Simulation summary

We ran r²SCANh on Li2InGaSe4 (I-42m) and found that its calculated E_g is 2.34 eV. When CuPt-ordered InGaP2 (R3m) (+3% biaxial strain in the (10-10) plane) is calculated with PBEsol on HSE06 bands+SOC, the isotropic average of the electron mobility at room temperature is 2690 cm²/(V s), the electron mobility μ_n (avg. in strained plane, T = 300 K) is 2627 cm²/(V s), the electron mobility perpendicular to the strained plane at room temperature is 2816 cm²/(V s), the μ_h (300 K, directional average) is 277.1 cm²/(V s), the in-plane averaged hole mobility μ_h (strained plane, T = 300 K) is 121.5 cm²/(V s) and the out-of-plane hole mobility at room temperature (normal to the strain plane) is 588.3 cm²/(V s). Experiment gives Ga0.5In0.5P (alloy, F-43m) an electron mobility of 3000 cm²/(V s) (2e+15 carriers per cm³, 300 K, n-type, undoped) and a hole mobility of 40 cm²/(V s) (1e+18 carriers per cm³, 300 K, p-type, Zn-doped). We ran HSE06 on MnP-type NiSi (Pnma) (+2% biaxial strain in the (100) plane) (remark: doubtful) and found that its E_strain is 6.569 meV/atom. We ran PET-OMat-S (machine-learned potential) on 4H-germanium (under uniaxial strain of -2.4% in the [11-20] direction, other dimensions fixed) and found that its E_strain is 5.334 meV/atom and its longitudinal stress in uniaxial tension (+) or compression (−) is -3.014 GPa. When Cu2GaBSe4 (I-4) is calculated with SevenNet-l3i5+D3(BJ) (machine-learned potential), the Voigt–Reuss–Hill shear modulus is 24.34 GPa, the Young's modulus E in the Hill approximation is 65.43 GPa, the elastic stiffness constant C11 is 91.79 GPa, the elastic stiffness constant C12 is 60.29 GPa, the elastic stiffness constant C13 is 58.52 GPa and the elastic stiffness constant C33 is 90.94 GPa. When BaCF (C2/m) (biaxially strained by +1.2% in the (001) plane) is calculated with r2SCAN, the E_strain is 1.478 meV/atom and the direction-averaged in-plane stress σ_ip (positive for tension) is 0.910 GPa. When MgCdS2 (P-4m2) is calculated with PBEsol, the V/N is 23.6 Å3/atom. We ran PBEsol on lithium peroxide (C2/m) ([010] axis strained uniaxially by -1.2%) and found that its minimum optical phonon frequency ω_min at the Γ point (imaginary modes negative) is 217.2 cm⁻¹. When LaPtGaN (P4/nmm) is calculated with LDA, the DOS within ~0.2 eV of E_F is 0.321 states/eV per atom. When LaYSbTe (R3m) is calculated with r2SCAN, the V/N is 32.2 Å3/atom. We ran HSE06 on ErPtP (F-43m) and found that its calculated E_g is 0.00 eV. We ran r2SCAN on BeZnGe2As4 (I-4) (+2.25% shear strain between [100] and [001]) and found that its minimum optical phonon frequency ω_min at the Γ point (imaginary modes negative) is 90.35 cm⁻¹. We ran r2SCAN on Al2Tl2OSe3 (P3m1) and found that its CBM effective mass is 0.27 mₑ. When SrMg2Ti2O7 (Imm2) (under 8 GPa pressure) is calculated with r²SCAN+rVV10, the V/N is 10.5 Å3/atom. When Mg2SnSiN4 (I-42m) ([100] axis strained uniaxially by -4.5%) is calculated with r²SCAN+D3(BJ), the minimum optical phonon frequency ω_min at the Γ point (imaginary modes negative) is 202.6 cm⁻¹, the mean electronic dielectric constant ε_∞ is 4.891 and the n_∞ (orientational average) is 2.212. We ran r2SCAN on SrGeSeO6 (P312) and found that its minimum optical phonon frequency ω_min at the Γ point (imaginary modes negative) is 128.0 cm⁻¹, its mean electronic dielectric constant ε_∞ is 3.307, its n_∞ (orientational average) is 1.819 and its n_e − n_o is -0.158. When molybdenum trichloride (R-3c) is calculated with r2SCAN, the lattice parameter along the a axis is 6.119 angstrom, the unit-cell edge length c is 16.70 angstrom, the mass per unit volume is 3.721 g/cc and the mean distance to the closest neighbouring atom is 2.454 angstrom. In the lab, MoCl3 (α, C2/m) shows a density of 3.74 g/cm³. When BaTaNbO6 (Cm) is calculated with LDA, the harmonic average of the effective mass of holes over crystal directions is 1.174 mₑ and the formation energy referenced to the C2/m phases of BaTa2O6 and BaNb2O6 is -0.242 meV/atom. When Ga5P3AsSb (R3m) is calculated with PBEsol, the V/N is 22.2 Å3/atom. When zinc-blende SiGe (F-43m) (+0.5% uniaxial strain along [110]) is calculated with Tersoff (force field), the V/N is 21.3 Å3/atom. When AuAgBr6 (R-3) is calculated with PBEsol, the elastic stiffness constant C44 is 10.71 GPa, the Voigt-Reuss-Hill Poisson ratio ν_VRH is 0.315, the v_L (polycrystal) is 1.985 km s⁻¹, the v_t (polycrystal) is 1.032 km s⁻¹ and the Debye temperature (elastic) is 113.3 K. When Mg4SeTe3 (I-42m) (biaxially strained by -0.8% in the (001) plane) is calculated with PET-OMat-S+D3(BJ) (machine-learned potential), the E_strain is 0.417 meV/atom and the direction-averaged in-plane stress σ_ip (positive for tension) is -0.275 GPa. When HfFeNiSi2 (I-4m2) is calculated with r2SCAN, the lattice parameter along the a axis is 3.711 angstrom, the unit-cell edge length c is 9.627 angstrom, the mass per unit volume is 8.747 g/cc, the mean distance to the closest neighbouring atom is 2.362 angstrom, the minimum first-shell distance around Si is 2.235 angstrom and the maximum first-shell Si–neighbour separation r_max is 2.323 angstrom. We ran HSE06 on WTi3N4 (Pmm2) and found that its net spin moment is 0.25 μ_B/atom. When Ti5VNiPd (Pmm2) (biaxially strained by +3% in the (100) plane) is calculated with r²SCAN+SOC, the DOS within ~0.2 eV of E_F is 1.067 states/eV per atom, the E_strain is 20.83 meV/atom and the direction-averaged in-plane stress σ_ip (positive for tension) is 6.952 GPa. When Na2TiCrSe4 (P2/m) is calculated with TM, the net spin moment is 0.50 μ_B/atom. We ran LDA on NbSnS2Se2 (P-3m1) (+2.4% biaxial strain in the (0001) plane, other dimensions held) and found that its DOS within ~0.2 eV of E_F is 0.381 states/eV per atom, its E_strain is 12.62 meV/atom and its direction-averaged in-plane stress σ_ip (positive for tension) is 3.930 GPa. When WSeTe (C2/m) (-3% biaxial strain in the (100) plane) is calculated with optPBE-vdW, the DOS within ~0.2 eV of E_F is 0.306 states/eV per atom, the E_strain is 26.87 meV/atom and the direction-averaged in-plane stress σ_ip (positive for tension) is -5.667 GPa. We ran PBEsol on ZrAuGa (F-43m) ([001] axis strained uniaxially by +0.75%) and found that its calculated minimum direct band gap is 0.569 eV. We ran HSE06 on RbKNaRhH6 (P3m1) and found that its bulk elastic modulus is 14 GPa. When Cs2KRbAu2P2 (Pm) is calculated with HSE06 (remark: without LO-TO splitting), the ω_max(Γ) is 300 cm⁻¹. When Nb2WB6 (R-3m) is calculated with HSE06, the DOS within ~0.2 eV of E_F is 0.341 states/eV per atom.